Mo₃TaW₈ (space group C2/m, monoclinic), neutral W_Mo (next to 1 Mo and 7 W), 36-atom supercell
functional: r2SCAN
mean outward shift of the defect site's first shell of neighbours: 0.001 Å
largest shift of a host atom: 0.002 Å

BaSc2HfO6 (space group Pmc21), neutral Sc vacancy, 40-atom cell
functional: r2SCAN
mean outward shift of the defect site's first shell of neighbours: 0.127 Å
largest shift of a host atom: 0.335 Å

HfMoAs (space group P31m), neutral Mo vacancy, 27-atom cell
functional: r2SCAN
mean outward shift of the defect site's first shell of neighbours: -0.115 Å
largest shift of a host atom: 0.207 Å

AgLaMgSi₂ (space group I-4m2, tetragonal), neutral V_Ag, 25-atom supercell
functional: r2SCAN
mean outward shift of the defect site's first shell of neighbours: -0.011 Å
largest shift of a host atom: 0.077 Å

Al2PAs (space group Pca21), neutral Al-on-As antisite, 32-atom cell
functional: r2SCAN
mean outward shift of the defect site's first shell of neighbours: -0.006 Å
largest shift of a host atom: 0.322 Å

Co₂FeHf₃ (space group P-3m1, trigonal), neutral Hf_Fe, 36-atom supercell
functional: r2SCAN
mean outward shift of the defect site's first shell of neighbours: 0.112 Å
largest shift of a host atom: 0.119 Å

Ga₂O₇Ti₂ (space group P2₁/c, monoclinic), neutral V_O (site 1 of 4), 44-atom supercell
functional: PBEsol
mean outward shift of the defect site's first shell of neighbours: -0.250 Å
largest shift of a host atom: 0.322 Å

Cu₅Ni (space group Amm2, orthorhombic), neutral V_Cu (site 1 of 5), 36-atom supercell
functional: r2SCAN
mean outward shift of the defect site's first shell of neighbours: -0.025 Å
largest shift of a host atom: 0.032 Å

GeSi₃TiZr (space group C222₁, orthorhombic), neutral V_Si (10-fold site), 36-atom supercell
functional: r2SCAN
mean outward shift of the defect site's first shell of neighbours: -0.131 Å
largest shift of a host atom: 1.348 Å

ordered Sn₀.₁₂₅Ge₀.₁₂₅Si₀.₇₅ (space group Pmm2, orthorhombic), neutral V_Sn, 32-atom supercell
functional: r2SCAN
mean outward shift of the defect site's first shell of neighbours: -0.262 Å
largest shift of a host atom: 0.603 Å

InN₄ScY₂ (space group C2/m, monoclinic), neutral V_Sc (site 1 of 2), 32-atom supercell
functional: r2SCAN
mean outward shift of the defect site's first shell of neighbours: 0.180 Å
largest shift of a host atom: 0.207 Å

CaLa₃Pt₈ (space group R3m, rhombohedral), neutral V_Pt (site 2 of 4), 48-atom supercell
functional: r2SCAN
mean outward shift of the defect site's first shell of neighbours: -0.039 Å
largest shift of a host atom: 0.050 Å

Sc₆SiZn₅ (space group Cmmm, orthorhombic), neutral V_Sc (8-fold site), 36-atom supercell
functional: r2SCAN
mean outward shift of the defect site's first shell of neighbours: -0.230 Å
largest shift of a host atom: 0.384 Å

Cr3Se8 (space group R-3), neutral Se-on-Cr antisite, 33-atom cell
functional: PBEsol
mean outward shift of the defect site's first shell of neighbours: 0.212 Å
largest shift of a host atom: 0.224 Å

AuIn₂NiPd (space group P3m1, trigonal), neutral Au_Ni (next to 1 Au, 7 In and 3 Ni), 30-atom supercell
functional: r2SCAN
mean outward shift of the defect site's first shell of neighbours: 0.072 Å
largest shift of a host atom: 0.144 Å

Ga₅N₂P₂Sb (space group Cm, monoclinic), neutral V_P (site 2 of 2), 30-atom supercell
functional: PBEsol
mean outward shift of the defect site's first shell of neighbours: -0.371 Å
largest shift of a host atom: 0.540 Å

AuBa₂Ge₃In₄ (space group P-4m2, tetragonal), neutral In_Ba, 30-atom supercell
functional: r2SCAN
mean outward shift of the defect site's first shell of neighbours: -0.033 Å
largest shift of a host atom: 0.137 Å

Al₃Ir₂La (space group Cmcm, orthorhombic), neutral Al_Ir, 24-atom supercell
functional: r2SCAN
mean outward shift of the defect site's first shell of neighbours: 0.044 Å
largest shift of a host atom: 0.158 Å

angelellite (As₂Fe₄O₁₁), neutral V_Fe (site 2 of 2), 34-atom supercell
functional: HSE06
remark: not the ground state
mean outward shift of the defect site's first shell of neighbours: 0.146 Å
largest shift of a host atom: 0.234 Å

Ni₂Si₂Sr (space group I4/mmm, tetragonal), neutral Si_Ni, 25-atom supercell
functional: r2SCAN
mean outward shift of the defect site's first shell of neighbours: 0.137 Å
largest shift of a host atom: 0.292 Å

Mg3Cd5S8 (space group R3m), neutral Mg-on-Cd antisite (site 2 of 5), 48-atom cell
functional: r2SCAN
mean outward shift of the defect site's first shell of neighbours: -0.089 Å
largest shift of a host atom: 0.106 Å

Al₈CuIrPt₂ (space group C222, orthorhombic), neutral Cu_Al (next to 11 Al, 2 Cu and 2 Pt), 36-atom supercell
functional: r2SCAN
mean outward shift of the defect site's first shell of neighbours: 0.018 Å
largest shift of a host atom: 0.280 Å

HfTiMoPd (space group P4mm), neutral Mo vacancy, 32-atom cell
functional: r2SCAN
mean outward shift of the defect site's first shell of neighbours: -0.028 Å
largest shift of a host atom: 0.049 Å

HgZn3S3Te (space group Cm), neutral Hg vacancy, 32-atom cell
functional: r2SCAN
mean outward shift of the defect site's first shell of neighbours: -0.271 Å
largest shift of a host atom: 0.499 Å

ordered Cd₀.₈₇₅Hg₀.₁₂₅Se (space group P3m1, trigonal), neutral V_Cd (site 3 of 7), 48-atom supercell
functional: r2SCAN
mean outward shift of the defect site's first shell of neighbours: -0.190 Å
largest shift of a host atom: 0.255 Å

Cs3Au2I (space group P4/mmm), neutral I vacancy, 24-atom cell
functional: r2SCAN
remark: doubtful: the result may have an error that comes from the set-up or the analysis
mean outward shift of the defect site's first shell of neighbours: 0.040 Å

Cl₃GeNa (space group R3c, rhombohedral), neutral V_Ge, 30-atom supercell
functional: r2SCAN
mean outward shift of the defect site's first shell of neighbours: 0.662 Å
largest shift of a host atom: 0.952 Å

SrPd4Si2 (space group P42/mnm), neutral Sr vacancy, 28-atom cell
functional: r2SCAN
mean outward shift of the defect site's first shell of neighbours: -0.048 Å
largest shift of a host atom: 0.331 Å

Sc₃YZn₈ (space group P3m1, trigonal), neutral Zn_Sc (next to 3 Sc, 1 Y and 12 Zn), 36-atom supercell
functional: r2SCAN
mean outward shift of the defect site's first shell of neighbours: -0.010 Å
largest shift of a host atom: 0.177 Å

delta-Ga₂O₃, neutral V_Ga (site 1 of 2), 40-atom supercell
functional: r2SCAN
mean outward shift of the defect site's first shell of neighbours: 0.126 Å
largest shift of a host atom: 0.200 Å

As₃CuIr₄La₂ (space group P-4m2, tetragonal), neutral V_La, 30-atom supercell
functional: r2SCAN
mean outward shift of the defect site's first shell of neighbours: -0.025 Å
largest shift of a host atom: 0.096 Å

Mg2Cd4Se3Te3 (space group Cm), neutral Se vacancy (site 2 of 3), 36-atom cell
functional: r2SCAN
mean outward shift of the defect site's first shell of neighbours: -0.172 Å
largest shift of a host atom: 0.838 Å